First-principles data

Q: What does rev-vdW-DF2 give for RuH adsorbed on Ru(0001)?
A: The minimum Ru(ads)-Ru(surf) bond distance is 2.36 Å, the shortest adsorbate-to-substrate H–Ru bond distance is 1.84 Å and the Ru–H bond length in the adsorbate is 1.75 Å.